DFT results

Y5Pt2As (I4/mcm, tetragonal) | r²SCAN | Y 4d partial density of states at the Fermi level per eV per Y atom 0.82 | Pt 5d partial density of states at the Fermi level per eV per Pt atom 0.15 | As 4s partial density of states at the Fermi level per eV per As atom 0.018 | As 4p partial density of states at the Fermi level per eV per As atom 0.11
KLiRuCl6 (P-31c, trigonal) | r2SCAN+rVV10 | enthalpy of formation -1.42 eV/atom
Zr3Rh5 (Cmmm) | r²SCAN | unscreened intraband plasma energy 3.41 eV | lowest bare plasma energy over all polarisations 3.21 eV | lowest plasmon frequency 10.21 eV | fraction of incident sunlight absorbed by an opaque specimen 43 % | visible light transmittance of a 10 nm film 21 % | hyperbolic bandwidth 0.00 eV
C13H14ClN3O2 (P21, monoclinic) | r2SCAN+rVV10 | EFG V_zz (Cl) 34.9 ×10²¹ V/m² | asymmetry parameter of the electric field gradient at Cl 0.11 | modulus of the chlorine nuclear quadrupole coupling e²Qq/h 68.9 MHz | highest zero-field quadrupole resonance frequency of the Cl nuclei 34.5 MHz
Sr2CuRuO6 (Cm, monoclinic) | HSE | computed band gap E_g 1.35 eV
ScNbSi2O8 (I-4m2) | r²SCAN | electronic band gap at the r2SCAN level without SOC 3.35 eV
CuFeAlS4 (P4122, tetragonal) | r²SCAN | EFG V_zz (Al) -0.23 ×10²¹ V/m² | asymmetry parameter of the electric field gradient at Al 0.96 | modulus of the aluminum nuclear quadrupole coupling e²Qq/h 0.804 MHz | highest zero-field quadrupole resonance frequency of the Al nuclei 0.214 MHz
La3Mg2Sb6 (C2/m, monoclinic) | r2SCAN+rVV10 | plasma energy ħω_p 3.59 eV | square root of the mean-square Fermi velocity 11.8 ×10⁵ m/s | ρλ 46.0 ×10⁻¹⁶ Ω m² | lowest plasma frequency ω_p 0.49 eV | highest plasma frequency ω_p in any direction 4.40 eV | resistivity scaling figure of merit ρλ for the best axis 30.6 ×10⁻¹⁶ Ω m²
Sc2ZrAu4Zn2 (Amm2) | r²SCAN | Sc 3d partial density of states at the Fermi level per eV per Sc atom 1.02 | Zr 4d partial density of states at the Fermi level per eV per Zr atom 1.24 | Au 5d partial density of states at the Fermi level per eV per Au atom 0.066 | Zn 3d partial density of states at the Fermi level per eV per Zn atom 0.009
LaIn6Sn (Cmmm, orthorhombic) | r²SCAN | average QTAIM atomic volume of La 24.2 Å^3 | average QTAIM atomic volume of In 27.1 Å^3 | average QTAIM atomic volume of Sn 29.3 Å^3
Cs3FeF6 (Fm-3m) | HSE | max. abs. magnetic moment per Fe atom (within atomic spheres) 4.13 μ_B
Y(OH)2Cl (P21/m) | r2SCAN+rVV10 shifted to the HSE06 gap | index of refraction at 589 nm approximately perpendicular to the bc-plane 1.79 | index of refraction for b-polarized light (589 nm) 1.84 | RI at 589 nm (6° from the c axis) 1.85
Co2PdPt3 (P4/mmm, tetragonal) | r²SCAN | modulus of rigidity 92.9 GPa | elastic modulus (E) 246 GPa | ν 0.32 | crystallographic density D_x 16.1 g/cm3 | hydrostatic bulk modulus 229 GPa | universal anisotropy 0.88
Rb2ScPaSe4 (P2/m, monoclinic) | r2SCAN+rVV10 | Sc–Se nearest-neighbor distance 2.78 Å | Pa–Se nearest-neighbor distance 2.88 Å | Rb–Se nearest-neighbor distance 3.32 Å
CsRaSiO3(OH) (P21, monoclinic) | r²SCAN | avg. Bader charge (Cs) 0.84 e | avg. Bader charge (Ra) 1.68 e | avg. Bader charge (H) 0.61 e | avg. Bader charge (Si) 3.28 e | avg. Bader charge (O) -1.60 e
Cs2CdP2O7 (Pnma, orthorhombic) | r²SCAN | energy above hull (E_hull) 0.0 meV per atom | cohesive energy 4.75 eV/atom | crystallographic density D_x 4.04 g/cm3